Simulation summary

Calculations on an O atom (bonded to 1 In, 1 Ga and 1 Zn; 2.75 Å from the defect) at an O vacancy with one H 2.5 Å away (charge -1; as H on metal; the missing O was bonded to 2 In, 1 Ga and 1 Zn; the metals nearest to the vacant site are In at 1.6 Å, Ga at 1.7 Å, Zn at 2.3 Å, In at 2.6 Å and In at 3.5 Å) in amorphous In-Ga-Zn oxide (In:Ga:Zn = 2:3:1) with r2SCAN (remark: not checked against measurements; a learned potential made the glass; metals trap two of the electrons, and in HSE06 such forms are almost never as stable as charge +1; without the cell's charged background, about 0.2 eV higher per unit of positive charge; with the core hole its sign may differ) yield an initial-state O 1s core-level shift (CLS) from the mean O binding energy in the defect-free film of 0.04 eV and an initial-state O 1s core-level shift (CLS) from the same atom's binding energy in the pristine structure of -0.12 eV.

With r2SCAN, we obtain for gallium diffusion by exchange with a vacancy in hexagonal TaSi<sub>2</sub> (P6<sub>2</sub>22, no. 180) (on Si's site, paired with a vacancy of Si) (remark: this method missed its lab check) a diffusion activation energy at constant vacancy concentration of 0.73 eV.

Calculations on a defect pair of zinc incorporated on the gallium sublattice and a phosphorus vacancy in zinc blende GaP (charge +1, spin 1/2, about C3v symmetry, nucleus: Ga with 4 P at 2.36 to 2.39 Å, 3.7 Å from the atom with the most spin, mean of 3 alike) with DD-PBE0 on HSE06 geometries (remark: this charge is never the stable one; the isotropic part lacks core polarization) yield a ⁶⁹Ga isotropic hyperfine coupling of 22.3 MHz and an anisotropic part (A∥ − a<sub>iso</sub>)/2 of the ⁶⁹Ga hyperfine interaction of 2.03 MHz.

Calculations on an ordered monolayer of the alcohol C12H26O (R-OH → RO* + H*, R = dodecyl, H* on a surface anion) on bare tetragonal SrTiO3(001), TiO2-ended (3.3 molecules per nm², 1 per cell) with rev-vdW-DF2 (remark: this kind of calculation missed its lab check; such tilts were far too large) yield an inclination of the molecular tails to the surface normal of 55 degrees.

With HSE06+D3(BJ), we obtain for O_i near the a-HfO<sub>2</sub>/1L-MoS<sub>2</sub> interface (0.1 Å into the monolayer MoS2 from interface 2, bonded to 3 Hf at charge +2, bonded to 3 Hf at charge -2, Fermi level at the VBM of monolayer MoS2, against O2 molecules) (remark: one site in one model; its depth differs with its charge; not checked against measurements) a formation energy, charge state -1 of 2.01 eV.

With HSE06, we obtain for Au on Si's site next to interstitial Li in diamond cubic Si (Fd-3m) (net spin 2 μB at charge 0 and 1 μB at charge -1) (remark: the spin is unsure; the carrier changes its orbital on the way; from an extrapolated curve; such barriers missed their lab check, and real ones can be far lower) a classical hole capture barrier at charge -1 from the configuration coordinate diagram of 0.94 eV.

Calculations on the gas-phase oxidative addition MoHCp(CO)2 + CH3OH → MoH2(CH3O)Cp(CO)2 with PW6B95-D3(BJ)//ωB97X-D3(BJ) (remark: the same calculation in ωB97M-V missed its lab check on transition metals' reaction enthalpies; a species has a lower, rearranged form) yield a H(products) − H(reactants) at 298 K of -39.9 kJ/mol.

With LAK on r2SCAN geometries, we obtain for an O atom (bonded to 3 In and 1 Zn; 3.07 Å from the defect) at an O vacancy holding two H (charge +2; as one H on metal and a hydroxyl; the missing O was bonded to 2 In and 1 Zn; nearest metals Zn at 1.9 Å, In at 2.3 Å, In at 2.5 Å, Zn at 2.7 Å and In at 3.4 Å) in a-In-Zn-O (cation ratio In:Zn = 5:1) (remark: such values missed their lab check; a learned potential made the glass) a C_Q(¹⁷O) of 3.47 MHz.

With HSE06 on r2SCAN geometries, we obtain for an O atom (bonded to 1 Ga and 2 Zn; 2.78 Å from the defect) at interstitial H (charge -1; as H on metal; nearest metals Zn at 1.7 Å, Zn at 1.7 Å, Ga at 2.9 Å, Zn at 3.2 Å and Zn at 3.2 Å) in amorphous Ga-Zn oxide (Ga:Zn = 1:5) (remark: such values missed their lab check; a learned potential made the glass; usually not the lowest form at this charge) a C_Q(¹⁷O) of 3.71 MHz.

Calculations on the aqueous cleavage of the Si-O bond of Si(OSiH3)(OH)2-OSiH3 (a cluster model of SiO2) by acid hydrolysis with H3O⁺ (1 further explicit water, etchant at 1 mol/L, associative path) with PBE0-D3(BJ)/SMD//B3LYP-D4 (remark: this method missed its lab check; with so few waters the separated reactants lie too high, so the etchant seems too reactive) yield a ΔG(separated reactants → reactant complex) at 25 °C of 20.9 kJ/mol, a ΔG of the adduct intermediate with respect to the separate reactants at 25 °C of 79.9 kJ/mol, a ΔG‡ of the second TS (Si–O scission with H transfer, 25 °C) measured from the separated reactants of 81.9 kJ/mol and a Gibbs free energy change from the separated reactants to the product complex at 25 °C of 46.7 kJ/mol.

Calculations on H_i in a-In-La-O (In:La = 5:1) (charge -1, as a hydroxyl whose O is bonded to In at 2.17 Å, La at 2.38 Å, La at 3.08 Å, with the next O 1.71 Å from H) with r2SCAN (remark: a learned potential made the glass; this method's wavenumbers just missed their lab check) yield a harmonic O–H stretch wavenumber of 3273 1/cm, a r(O–H) of 0.985 Å and a net charge on H by Bader partitioning of 0.60 e.

With r2SCAN, we obtain for diffusion of yttrium-site iron via yttrium vacancies in cubic Y<sub>2</sub>O<sub>3</sub> (Ia-3, no. 206) (path: the lowest for long-range travel, charge -3) (remark: a rival form or path lies close; the supercell may bias an open shell's anisotropy; not checked against measurements) a lowest principal value of the elastic dipole difference, saddle point minus orientation-averaged ground state (positive = expansive) of -12.2 eV, a ΔP<sub>2</sub> (ΔP<sub>1</sub> ≤ ΔP<sub>2</sub> ≤ ΔP<sub>3</sub>), principal values of the saddle-point elastic dipole minus the orientation-averaged ground-state dipole, positive = expansive of -3.9 eV and a max. principal value of the migration dipole tensor, transition state minus orientational average of the ground state (> 0 for expansion) of 7.6 eV.

Calculations on the reaction Pt(acac)* + O* → Pt(CH3C(O)CHC(CH2)O)* + OH* on Pt(111) (acac: acetylacetonate) with harmonic transition-state theory on r2SCAN+rVV10//rev-vdW-DF2 (remark: the same calculation in rev-vdW-DF2 missed its lab check on barriers; the barrier may be too low, as DFT didn't follow the whole path) yield a log10 of the forward rate constant in s⁻¹ at 200 °C, per site at unit coverages of 2.1, a log10 of the forward rate constant in s⁻¹ at 300 °C, per site at unit coverages of 3.6, a log10 of the forward rate constant in s⁻¹ at 400 °C, per site at unit coverages of 4.8 and a log10 of the backward rate constant in site⁻¹ s⁻¹ at 300 °C and unit coverages of 1.6.

Calculations on a defect pair of sulfur incorporated on the nitrogen sublattice and a nitrogen self-interstitial in wurtzite GaN (P6<sub>3</sub>mc, no. 186) (in its lowest form at each charge) with DD-r2SCAN (remark: the pair may not be bound; not checked against measurements) yield a lowest principal value of the defect elastic dipole, q = +1, Fermi energy at the valence-band maximum (expansion positive) of 21.1 eV, an intermediate principal component of the defect elastic dipole in charge state +1, Fermi energy at the valence-band maximum, positive for a defect that expands the host of 24.6 eV and a highest elastic dipole principal value for the defect with charge +1, Fermi level at the top of the valence band (expansion positive) of 34.7 eV.

With r2SCAN, we obtain for non-polar orthorhombic (Pbcn) Hf0.5Zr0.5O2 with N on 3.12% of the anion sites and F on 3.12% of the anion sites (stress-free, one quasi-random Hf16Zr16O60N2F2 cell) (remark: not checked against measurements) a shortest lattice parameter of the pseudocubic cell of 4.963 Å, a pseudocubic lattice parameter b<sub>pc</sub>, with a<sub>pc</sub> ≤ b<sub>pc</sub> ≤ c<sub>pc</sub> of 5.232 Å and a largest pseudocubic lattice parameter of 5.720 Å.

With RPBE on rescaled r2SCAN geometries, we obtain for a suspended (100)-oriented film, 2.93 nm in thickness, of orthorhombic TiSi (Pnma, no. 62) (36 atomic layers, both faces Ti-terminated and cut 0.86 Å above the next Si layer) (remark: this method missed its lab check on elements' work functions) a work function of 2.80 eV.

Calculations on an ordered monolayer of the thiol C8H18S (R-SH → RS* + ½ H2, R = octyl) on bare CoSi2(111), ending in a Si-Co-Si trilayer (4.1 molecules per nm², 2 per cell) with optB88-vdW on rev-vdW-DF2 geometries (remark: not checked against measurements) yield an average reaction energy per adsorbate (uncoated surface and gas as reference, negative = favourable) of -2.06 eV.

Calculations on missing Al atom near the interface of an Al<sub>2</sub>O<sub>3</sub> film on Al<sub>0.25</sub>Ga<sub>0.75</sub>N(0001) (4.1 Å into the Al0.25Ga0.75N from interface 2, the N face, (000-1), of Al0.25Ga0.75N against Al2O3, at a site bonded to 4 N, Fermi level at the VBM of Al0.25Ga0.75N, against fcc Al) with HSE06 (remark: one site in one model; the defect moves or rebonds away from this site; a hybrid's energy for a metal is a doubtful reference; not checked against measurements) yield a formation energy, charge state +3 of 6.65 eV and a formation energy, charge state +2 of 7.74 eV.

With r2SCAN+rVV10, we obtain for rock salt GaN with Li on 4.17% of the cation sites and Si on 8.33% of the cation sites (stress-free, one quasi-random Ga42Si4Li2N48 cell) an effective coordination of N atoms of 5.7 and an average bond length of N of 2.076 Å.

Calculations on the reaction O-AlCl(OH)* + H2O → O-Al(OH)2* + HCl (co-reactant's ligand exchange; following O-H* + AlCl3 → O-AlCl2* + HCl and then O-AlCl2* + H2O → O-AlCl(OH)* + HCl; the grafted Al is bonded to one O and one OH of the surface) on OH-terminated α-cristobalite SiO<sub>2</sub>(101) with 4.9 OH nm⁻² as single silanols (1.63 nm² cell) with HSE06-D3(BJ)//r2SCAN+rVV10 yield a calculated pre-reaction bandgap of the thin slab with surface states included of 7.26 eV, an ε<sub>HOMO</sub> of the starting slab relative to the vacuum level of -8.76 eV, a vacuum-referenced LUMO level of the slab prior to the reaction of -1.50 eV, a calculated thin-slab band gap including surface states after the reaction and removal of any gaseous product of 7.25 eV, a highest occupied orbital energy E<sub>HOMO</sub> of the reacted slab (vacuum level at zero, any gaseous product desorbed) of -8.50 eV and a vacuum-referenced LUMO level of the slab after the step and desorption of any gaseous product of -1.25 eV.

With RPBE, we obtain for Al at the coincidence interface of Cu(111) with W(110) (one solute atom per 1.11 nm², matched at 10:8 surface cells, rotated by 5.3°, W strained by -0.3% and -2.3%) (remark: the same calculation in r2SCAN missed its lab check; an idealized interface, with no sites tried inside the W; the conductor would break within itself first) a ΔW<sub>sep</sub> per solute atom (Rice-Wang), solute on the Cu fracture surface, negative for embrittlement of 0.21 eV.

Calculations on SrTiO<sub>3</sub> in the cubic Pm-3m structure with 6.25% of the Ti atoms replaced by Si (1.0×10²¹ cm⁻³) (periodic array of neutral dopants, at the undoped r2SCAN lattice, no spin-orbit coupling) with r2SCAN (remark: not checked against measurements) yield an electron–dopant scattering potential (rms matrix element × cell volume) for states 0.80 Å⁻¹ apart and 0.09 eV from the band edge of 51 eV Å³.

Calculations on Sb on N's site in wurtzite AlN (P63mc) (charge +2, spin 1, about Cs symmetry, nucleus: Al with 3 N at 1.83 to 1.86 Å and 1 Sb at 2.48 Å, 2.48 Å from the atom with the most spin, mean of 2 alike) with HSE06 yield a ²⁷Al C<sub>Q</sub> of 17.2 MHz, a quadrupole asymmetry parameter of 0.22, a spin density integrated over the atom's Voronoi cell of 0.100 electrons, a N<sub>s</sub>↑ − N<sub>s</sub>↓ in the atom's PAW sphere of 0.001 electrons, an integrated p spin density inside the atomic PAW sphere of 0.023 electrons and a d-orbital spin population in the atom's PAW sphere of 0.014 electrons.

With RPBE//rev-vdW-DF2, we obtain for the reaction SiH* → H* + Si* on Si-terminated Mo3Si(110) precovered with 14.8 Si per nm² (1.35 nm² cell) (remark: not checked against measurements; an adsorbed state may be short-lived; the surface itself rearranges; the layer has a lower arrangement that the search missed) a reaction energy E<sub>rxn</sub>, non-interacting separate adsorbates of -0.05 eV.